MgCd$_{2}$ZnS$_{4}$ (space group Pm) was studied in SevenNet-0 (machine-learned potential), where its frequency of the lowest Γ-point optical mode (negative values denote imaginary frequencies) equals 48.96 1/cm.
Within DFT-r2SCAN, Mg$_{3}$Zn$_{2}$Se$_{2}$Te$_{3}$ (space group R3m) ((10-10) in-plane biaxial strain of +3%) is found to have a frequency of the lowest Γ-point optical mode (negative values denote imaginary frequencies) of 29.28 1/cm.
Within DFT-r2SCAN, NbCoPdSi2 (space group I-4m2) is found to have a frequency of the lowest Γ-point optical mode (negative values denote imaginary frequencies) of 112.8 1/cm.
NiPdAgIn (space group Pmmm) was studied in DFT-r2SCAN, where its frequency of the lowest Γ-point optical mode (negative values denote imaginary frequencies) equals 93.18 1/cm.
Pb$_{5}$SnSe$_{3}$Te$_{3}$ (space group P3m1) was studied in DFT-PBEsol, where its frequency of the lowest Γ-point optical mode (negative values denote imaginary frequencies) equals 24.24 1/cm.
Within DFT-PBEsol, Nb$_{3}$Au$_{2}$ (space group I4/mmm) ((001) in-plane biaxial strain of -2.4%) is found to have a frequency of the lowest Γ-point optical mode (negative values denote imaginary frequencies) of 97.39 1/cm.
Within DFT-PBEsol, Mn5SSe3Te (space group R3m) (on the lattice of Zn5SSe3Te) is found to have a frequency of the lowest Γ-point optical mode (negative values denote imaginary frequencies) of 21.32 1/cm.
Within DFT-r2SCAN, ScBiO$_{3}$ (space group R-3) is found to have a frequency of the lowest Γ-point optical mode (negative values denote imaginary frequencies) of 98.58 1/cm, a κ$_{l}$,avg (300 K) of 2.472 W m-1 K-1, a lattice thermal conductivity κ$_{⊥}$ (normal to c) at 300 K of 2.599 W m-1 K-1, a lattice thermal conductivity κ$_{L}$ along c at 300 K of 2.220 W m-1 K-1 and a κ$_{l}$,avg (300 K, no isotope scattering) of 2.473 W m-1 K-1.
MgCd$_{3}$Zn$_{2}$Se$_{6}$ (space group P3m1) (ε$_{biax}$ = +2.4% in the (11-20) plane, all other strains zero) was studied in PET-OMat-S (machine-learned potential), where its frequency of the lowest Γ-point optical mode (negative values denote imaginary frequencies) equals 25.00 1/cm.
Within DFT-r2SCAN, Pt8Ga (space group I4/mmm) is found to have a frequency of the lowest Γ-point optical mode (negative values denote imaginary frequencies) of 80.06 1/cm.
Na$_{2}$H$_{2}$ClF$_{3}$ (space group Pm) ((001) in-plane biaxial strain of +3%) was studied in DFT-r2SCAN, where its frequency of the lowest Γ-point optical mode (negative values denote imaginary frequencies) equals 64.47 1/cm.
Within PET-OMat-S (machine-learned potential), Sn$_{4}$CdTe$_{5}$ (space group I4) (same cell size and shape as Sn$_{4}$GeTe$_{5}$) is found to have a frequency of the lowest Γ-point optical mode (negative values denote imaginary frequencies) of -31.35 1/cm.
Rb2NaLiSe2 (space group P-4m2) was studied in DFT-PBEsol, where its frequency of the lowest Γ-point optical mode (negative values denote imaginary frequencies) equals 58.60 1/cm, its mean high-frequency relative permittivity equals 4.078, its mean long-wavelength refractive index equals 2.019 and its linear birefringence (e-ray index minus o-ray index) equals -0.028.
Within DFT-HSE06, Pb2Ge2STe3 (space group R3m) (+3.6% biaxial strain in the (0001) plane) is found to have a frequency of the lowest Γ-point optical mode (negative values denote imaginary frequencies) of -50.29 1/cm.
Within DFT-r2SCAN, Ra$_{2}$ZnWO$_{6}$ (space group Fm-3m) is found to have a frequency of the lowest Γ-point optical mode (negative values denote imaginary frequencies) of 101.0 1/cm.
D022 VNi$_{3}$ (space group I4/mmm) ((001) in-plane biaxial strain of -1.5%) was studied in DFT-PBEsol, where its frequency of the lowest Γ-point optical mode (negative values denote imaginary frequencies) equals 216.8 1/cm.
Within DFT-HSE06, Nb (space group Fddd) (-0.75% biaxial strain in the (010) plane) is found to have a frequency of the lowest Γ-point optical mode (negative values denote imaginary frequencies) of -37.71 1/cm.
Mg6Se2TeS3 (space group P1) was studied in DFT-r2SCAN, where its frequency of the lowest Γ-point optical mode (negative values denote imaginary frequencies) equals 61.67 1/cm, its mean high-frequency relative permittivity equals 4.191 and its mean long-wavelength refractive index equals 2.047.
Within DFT-PBEsol, MgPd5 (space group P-62m) is found to have a frequency of the lowest Γ-point optical mode (negative values denote imaginary frequencies) of 101.7 1/cm.
Within DFT-PBEsol, ScHfRhZn (space group P4mm) is found to have a frequency of the lowest Γ-point optical mode (negative values denote imaginary frequencies) of 112.0 1/cm, a basal-plane resistivity due to electron-phonon scattering at 300 K of 44.76 μΩ·cm, a phonon-limited electrical resistivity ρ$_{c}$ at 300 K of 59.05 μΩ·cm, a total EPC strength λ of 0.836 and a conduction-electron mean free path at 300 K of 2.861 nm.
Within PET-OMat-S (machine-learned potential), Ba$_{2}$TlTaO$_{6}$ (space group Fm-3m) (+1.6% [001] uniaxial strain, lateral dimensions fixed) is found to have a frequency of the lowest Γ-point optical mode (negative values denote imaginary frequencies) of -96.10 1/cm.
Ga$_{3}$AlN$_{3}$Sb (space group Cm) ((001) in-plane biaxial strain of -1.2%) was studied in DFT-PBEsol, where its frequency of the lowest Γ-point optical mode (negative values denote imaginary frequencies) equals 109.0 1/cm.
Within DFT-PBEsol, MgPbZnSnTe$_{4}$ (space group P2/m) is found to have a frequency of the lowest Γ-point optical mode (negative values denote imaginary frequencies) of 25.62 1/cm.
Within DFT-HSE06, D03-ordered Fe$_{3}$Al is found to have a frequency of the lowest Γ-point optical mode (negative values denote imaginary frequencies) of 175.0 1/cm.
Hg$_{2}$PCl$_{2}$ (space group C2/m) was studied in DFT-r2SCAN, where its frequency of the lowest Γ-point optical mode (negative values denote imaginary frequencies) equals 28.83 1/cm, its mean high-frequency relative permittivity equals 6.295 and its mean long-wavelength refractive index equals 2.509.
Ga$_{2}$TaBiO$_{8}$ (space group Cmmm) was studied in DFT-r2SCAN, where its frequency of the lowest Γ-point optical mode (negative values denote imaginary frequencies) equals 47.12 1/cm.
Within DFT-HSE06, In$_{4}$AlP$_{4}$Sb (space group Imm2) (+1.5% [010] uniaxial strain, lateral dimensions fixed) is found to have a frequency of the lowest Γ-point optical mode (negative values denote imaginary frequencies) of 42.69 1/cm.
Within MACE-MPA-0 (machine-learned potential), Ba$_{3}$Ti$_{2}$S$_{6}$ (space group I4/mmm) ((001) in-plane biaxial strain of +1%) is found to have a frequency of the lowest Γ-point optical mode (negative values denote imaginary frequencies) of 42.03 1/cm.
AuCu$_{2}$VSe$_{4}$ (space group P-42m) was studied in PET-MAD-S 1.6 (machine-learned potential), where its frequency of the lowest Γ-point optical mode (negative values denote imaginary frequencies) equals 43.02 1/cm, its κ$_{l}$,avg (300 K) equals 1.180 W m-1 K-1, its lattice thermal conductivity κ$_{⊥}$ (normal to c) at 300 K equals 1.235 W m-1 K-1, its lattice thermal conductivity κ$_{L}$ along c at 300 K equals 1.069 W m-1 K-1 and its κ$_{l}$,avg (300 K, no isotope scattering) equals 1.185 W m-1 K-1.
Within DFT-r2SCAN, SrMn$_{2}$P$_{2}$ (space group P-3m1) (remark: doubtful: it relaxed to a cell whose proportions differ from the given one's by over 8%) is found to have a frequency of the lowest Γ-point optical mode (negative values denote imaginary frequencies) of 117.0 1/cm.
B3AlP3As (space group Amm2) (at 1.5 GPa) was studied in DFT (LDA), where its frequency of the lowest Γ-point optical mode (negative values denote imaginary frequencies) equals 64.58 1/cm.
Within DFT-PBEsol, Ag$_{2}$CdGeTe$_{4}$ (space group I-4) is found to have a frequency of the lowest Γ-point optical mode (negative values denote imaginary frequencies) of 26.22 1/cm, a κ$_{l}$,avg (300 K) of 1.570 W m-1 K-1, a lattice thermal conductivity κ$_{⊥}$ (normal to c) at 300 K of 1.585 W m-1 K-1, a lattice thermal conductivity κ$_{L}$ along c at 300 K of 1.540 W m-1 K-1 and a κ$_{l}$,avg (300 K, no isotope scattering) of 1.580 W m-1 K-1.